DFT results

| Compound | Symmetry | Functional | Enthalpy of formation [eV/atom] |
|---|---|---|---|
| tetragonal Tl₂HgCl₂F₂ | I4/mmm, tetragonal | r²SCAN+rVV10 | -1.44 |
| tetragonal YRhIrGe₂ | P4/nmm, tetragonal | r2SCAN | -0.86 |